Simulation summary

| Compound | Method | Energy over the unstrained binaries [meV per cation] |
|---|---|---|
| C in strained Al45In3N48 (ε = +2%) | HSE (32% exact exchange) | 48 |
| Sn in strained Al28Ga20N48 (ε = +1%) | HSE (32% exact exchange) | 8 |
| Sn in strained Al26Ga22N48 (ε = +1%) | HSE (32% exact exchange) | 8 |
| Ge in strained Al40Ga8N48 (ε = −1%) | HSE (32% exact exchange) | 20 |
| S in strained Al48N48 (ε = −2%) | HSE (32% exact exchange) | 41 |
| Ge in Al12Ga36N48 at +1.35% strain | HSE (32% exact exchange) | 4 |
| Sn in strained Al38Ga6In4N48 (ε = −1%) | HSE (32% exact exchange) | 66 |
| Sn dopant in Al32Ga14B2N48 | HSE (32% exact exchange) | 81 |
| Sn in strained Al38Ga8In2N48 (ε = +0.6%) | HSE (32% exact exchange) | 28 |
| Ge in Al38Ga9B1N48 at −2% strain | HSE (32% exact exchange) | 83 |
| Ge in strained Al32Ga16N48 (ε = +1.3%) | HSE (32% exact exchange) | 9 |
| Si in strained Al36Ga10B2N48 (ε = −1%) | HSE (32% exact exchange) | 92 |
| C dopant in Al24Ga24N48 | HSE (32% exact exchange) | 11 |
| Ge in Al34Ga14N48 | HSE (32% exact exchange) | 9 |
| C dopant in Al21Ga22In2B3N48 | HSE (32% exact exchange) | 149 |
| C in strained Al18Ga30N48 (ε = +2%) | HSE (32% exact exchange) | 14 |
| Sn in Al22Ga26N48 at +2% strain | HSE (32% exact exchange) | 16 |
| Ge in strained Al36Ga12N48 (ε = −2%) | HSE (32% exact exchange) | 50 |
| C dopant in Al40Ga4In4N48 | HSE (32% exact exchange) | 53 |
| Si dopant in Al43Ga5N48 | HSE (32% exact exchange) | 4 |